DFT results

DFT-PBEsol gives Ti2MoCu (Fm-3m) an elastic constant C44 of 78.49 GPa, a Drude plasma energy (mean over directions) of 4.655 eV, a resistivity times mean free path, ρλ (mean over directions) of 9.014 10⁻¹⁶ Ω m², a Poisson's ratio (Hill average) of 0.326, a longitudinal speed of sound in a polycrystal of 5.965 km/s and a transverse speed of sound in a polycrystal of 3.030 km/s. DFT-HSE06 predicts that Cs3F2Br (P-3m1) (-4.5% biaxial strain in the (10-10) plane, other dimensions held) has a computed band gap of 5.74 eV. AM05 gives MoTiSiGe$_{3}$ (C2, no. 5) ((010) plane strained biaxially by -2.25%) a density of states within about 0.2 eV of the Fermi level of 0.425 states/eV per atom, an energy relative to the unstrained cell of 19.38 meV/atom and a mean in-plane stress, positive in tension of -9.607 GPa. DFT-r2SCAN predicts that L12 CrNi3 (Pm-3m) has a volume of 11.0 Å³/atom. DFT-HSE06 predicts that Ti$_{2}$HfN$_{3}$ (Immm, no. 71) has a lowest optical phonon at the zone centre (negative if imaginary) of 157.4 cm⁻¹. PBEsol+SOC predicts that AlB2-type niobium diboride (remark: without LO-TO splitting) has a highest zone-center phonon of 812 cm-1. DFT-r2SCAN gives B$_{5}$P$_{3}$Sb$_{2}$ (R3m, no. 160) a lattice constant a of 3.422 Å, a lattice constant c of 41.97 Å, a density of 4.571 g/cm³, a mean distance to the nearest neighbour of 2.025 Å, a shortest distance from Sb to its first shell of neighbours of 2.155 Å and a longest distance from Sb to its first shell of neighbours of 2.294 Å. DFT-HSE06 predicts that Rb2Sb2STe2Se (P1) has a computed band gap of 1.88 eV. DFT (LDA) predicts that TaTiW$_{3}$ (I4mm, no. 107) has a volume of 15.6 Å³/atom. r2SCAN+SOC gives ordered InP$_{0.25}$As$_{0.75}$ (C2/m, no. 12) a density of states within about 0.4 eV of the Fermi level of 0.459 states/eV per atom. LC-ωPBE predicts that Ba$_{4}$Sb$_{2}$O (I4mm, no. 107) has a computed band gap of 5.31 eV. DFT-r2SCAN predicts that SnGe4S2Te3 (Cm) (remark: doubtful) has a hole mass (harmonic mean over directions) of 0.330 m_e. MACE-MPA-0 (machine-learned potential) gives ordered Na$_{0.5}$Li$_{1.5}$Te (P$\bar{4}$m2, no. 115) a lowest optical phonon at the zone centre (negative if imaginary) of 66.04 cm⁻¹. DFT-HSE06 predicts that Ba$_{2}$Zn$_{2}$AsSbF$_{2}$ (P4mm, no. 99) (uniaxial strain ∥ [100]: -1.5%) has a computed smallest direct gap of 0.545 eV, an energy relative to the unstrained cell of 1.433 meV/atom and a uniaxial stress, positive in tension of -1.346 GPa. DFT-HSE06 gives BeHg$_{2}$ZnTe$_{4}$ (R3m, no. 160) ((10$\bar{1}$0) plane strained biaxially by -1.2%) a volume of 30.0 Å³/atom. DFT-PBEsol predicts that ilmenite-type ZnSiO3 (R-3) (at 10 GPa) has a computed smallest direct gap of 4.590 eV. MACE-MPA-0 (machine-learned potential) gives HfV$_{3}$N$_{4}$ (Pmm2, no. 25) a shear modulus (Hill average) of 127.8 GPa, a Young's modulus (Hill average) of 329.1 GPa, a Poisson's ratio (Hill average) of 0.288, a longitudinal speed of sound in a polycrystal of 7.062 km/s, a transverse speed of sound in a polycrystal of 3.856 km/s and an elastic Debye temperature of 607.6 K. SevenNet-0 (machine-learned potential) predicts that Pd3Al (P63/mmc) has a volume of 15.0 Å³/atom. PET-OMat-S (machine-learned potential) predicts that Sr$_{2}$Ag$_{2}$NiO$_{2}$Se$_{2}$ (I4/mmm, no. 139) has a lowest optical phonon at the zone centre (negative if imaginary) of 40.60 cm⁻¹. optB86b-vdW gives platinum(II) sulfate (PtSO$_{4}$) (I$\bar{4}$, no. 82) a computed band gap of 1.53 eV. DFT-PBEsol gives YAgSe$_{2}$ (P3m1, no. 156) an elastic constant C13 of 46.82 GPa, an elastic constant C33 of 87.79 GPa, an elastic constant C44 of 8.53 GPa, a Poisson's ratio (Hill average) of 0.385, a longitudinal speed of sound in a polycrystal of 3.782 km/s and a transverse speed of sound in a polycrystal of 1.635 km/s. LAK gives LaP2O4I (P4/mmm) a density of states within about 0.2 eV of the Fermi level of 0.276 states/eV per atom. DFT-HSE06 gives V2CGe (R-3m) a formation energy of -0.49 eV/atom. DFT-r2SCAN predicts that Si2Ge3C (Imm2) (+1% biaxial strain in the (001) plane, other dimensions held) has a density of states within about 0.2 eV of the Fermi level of 0.024 states/eV per atom, an energy relative to the unstrained cell of 2.644 meV/atom and a mean in-plane stress, positive in tension of 2.317 GPa.